DFT results

At the hybrid DFT (HSE06) level, RuAl (No. 123) shows a density of states within about 0.4 eV of the Fermi level of 0.625 states/eV per atom.
At the TM level, BiCd$_6$Ca$_3$Sb$_2$ (No. 12) (remark: doubtful) shows a density of states within about 0.4 eV of the Fermi level of 0.343 states/eV per atom.
According to SCAN+rVV10, ordered Mg$_{0.5}$Cd$_{0.5}$Sc$_4$Zr (No. 139) (+0.8% biaxial strain parallel to (110)) has a density of states within about 0.4 eV of the Fermi level of 1.351 states/eV per atom.
At the PBEsol+SOC level, GaRh$_6$Mo (No. 123) shows a density of states within about 0.4 eV of the Fermi level of 0.759 states/eV per atom.
According to DFT (PBEsol), Ag10InSn (C2/m) (-3% biaxial strain in the (001) plane) (remark: doubtful) has a density of states within about 0.4 eV of the Fermi level of 0.308 states/eV per atom and an energy relative to the unstrained cell of 6.866 meV/atom.
According to DFT (LDA), InNiCa$_2$ (No. 123) has a density of states within about 0.4 eV of the Fermi level of 0.672 states/eV per atom.
According to HSE12s, Ta$_2$ZrC (No. 12) has a density of states within about 0.4 eV of the Fermi level of 0.421 states/eV per atom.
According to HISS+SOC, VTa$_3$Hf$_2$C$_4$ (No. 5) has a density of states within about 0.4 eV of the Fermi level of 0.246 states/eV per atom and an energy of mixing from HfV2C2 and HfTa2C2 in the Immm structure of 27.36 meV/atom.
According to DFT (r2SCAN), GaAl$_2$Zn$_6$V$_3$ (No. 12) (-0.75% biaxial strain parallel to (001)) has a density of states within about 0.4 eV of the Fermi level of 0.327 states/eV per atom, an energy relative to the unstrained cell of 1.404 meV/atom and a mean in-plane stress, positive in tension of -2.282 GPa.
At the DFT (PBEsol) level, PtNiCo$_2$La$_2$As$_4$ (No. 21) shows a density of states within about 0.4 eV of the Fermi level of 0.751 states/eV per atom, a spin polarisation near the Fermi level of -23.68 %, a shear modulus (Hill average) of 38.82 GPa, a Young's modulus (Hill average) of 103.7 GPa, a highest zone-centre vibration of the computed cell of 259.0 cm⁻¹ and a largest spin moment on one atom of 0.894 μB.
At the r²SCAN+D3(BJ) level, NbHf$_2$Se$_6$ (No. 148) shows a density of states within about 0.4 eV of the Fermi level of 0.457 states/eV per atom.
According to r²SCAN+SOC, Y6P3TeS2 (C2/m) (+3.38% shear strain between [100] and [010]) has a density of states within about 0.4 eV of the Fermi level of 0.329 states/eV per atom.